Calculated properties

Within r2SCAN+rVV10, Tl₃Pb₂PaS₆ in C2/m, #12 is found to have a convex hull distance ΔE_hull of 0.0 meV atom⁻¹, an atomisation energy per atom of 4.19 eV per atom, a mass density of 7.31 g cm⁻³ and an energy of formation including the spin-orbit interaction of -0.904 eV per atom.

Within r2SCAN, Sc5Mg4Zr in P4/mmm is found to have a largest spin magnetic moment in an atom-centered sphere of 0.23 Bohr magnetons.

Cs3Ge2I4Br3 in Immm was studied in r2SCAN+rVV10, where its heat of formation equals -1.2 eV per atom.

Within r2SCAN, La2YScS6 in P21/c is found to have a scandium electric field gradient (Vzz) of 1.33 ×10²¹ V/m², an electric field gradient asymmetry η at the scandium nucleus of 0.70, a magnitude of e²qQ/h at the Sc site of 7.10 MHz and a position of the highest-frequency peak in the scandium NQR spectrum of 1.44 MHz.

Within r2SCAN, Ba₂IrPdGa₆ in R3̄m, #166 is found to have an imaginary part of the interband dielectric function at 3 eV of 14 and an imaginary part of the interband dielectric function at 5 eV of 6.0.

Within r2SCAN, MgRh₃B₂ in P6/mmm, #191 is found to have an energy width ΔE of the hyperbolic window of 0.00 eV and an average interband ε₂ between 800 and 2500 nm of 24.

Within r2SCAN+U, TlU3O9 in Cmmm is found to have a largest spin magnetic moment in an atom-centered sphere of 0.90 Bohr magnetons.

Within r2SCAN, distrontium rhodate in I4₁/acd, #142 is found to have a shortest Rh–O distance of 1.96 Å and a shortest Sr–O distance of 2.46 Å.

La₂Cu₃Zn₄Al in P4̄m2, #115 was studied in r2SCAN, where its energy width ΔE of the hyperbolic window equals 0.00 eV and its average interband ε₂ between 800 and 2500 nm equals 44.

Within r2SCAN+U shifted to the HSE06 gap, Li₃Fe₃O₈ in C2/m, #12 is found to have a refractive index extrapolated to infinite wavelength of 2.60, a high-frequency dielectric constant ε∞ of 6.74, a refractive index at 589 nm of 3.18, a long-wavelength Δn of 0.476, a birefringence Δn at 589 nm of 0.772 and a photon energy at which the direct absorption coefficient reaches 1 μm⁻¹ of 2.10 eV.

Within r2SCAN, BaPdSnGe2 in I4mm is found to have a mean Bader effective charge QB of Ba of 1.26 e, a mean Bader effective charge QB of Pd of -0.69 e, a mean Bader effective charge QB of Sn of -0.10 e and a mean Bader effective charge QB of Ge of -0.23 e.

Within r2SCAN, Fe₃SnGe in R3̄m, #166 is found to have a magnetisation μ0M of 1.09 T and a spin polarisation P(EF) of -17 %.